crystal, space group, functional, mean atomic volume [A^3/atom]
InGaAlSb3, P3m1, r²SCAN, 31.2